LAK on r2SCAN geometries predicts that a Ga atom (bonded to 5 O; 3.90 Å from the defect) at an O vacancy (charge 0; the missing O was bonded to 2 Ga and 1 Zn; nearest metals Ga at 1.4 Å, Ga at 1.5 Å, Zn at 2.8 Å, In at 2.9 Å and In at 3.4 Å) in amorphous form of InGaZnO₄ (remark: such values missed their lab check; a learned potential made the glass; includes a lasting rearrangement of the glass) has a ⁷¹Ga quadrupole coupling constant (C_Q) of -16.0 MHz.